The (11-1) surface of Fe8Co2Ga (C2/m) was studied in r2SCAN meta-GGA, where its work function equals 3.86 eV.
A (101̄) slab of Ta₂S₃ (#11) was studied in r2SCAN meta-GGA, where its work function equals 4.56 eV.
Within r2SCAN meta-GGA, a (211̄) slab of Hf₁₁N₁₂ (#2) is found to have a work function of 2.10 eV.
A (111) slab of LaAuBi₂ (#129) was studied in r2SCAN+rVV10, where its work function equals 4.00 eV.
A (101̄1) slab of Zr₃Ti₂Si₃ (#193) was studied in r2SCAN meta-GGA, where its work function equals 3.39 eV.
Within r2SCAN+D4, the (010) surface of ScGeTe4 (Cmc21) is found to have a work function of 5.08 eV.
Within r2SCAN+rVV10, a (112) slab of ScCuIn₂ (#139) is found to have a work function of 4.21 eV.
A (110) slab of Nb₅Sn (#65) was studied in r2SCAN meta-GGA, where its work function equals 4.44 eV.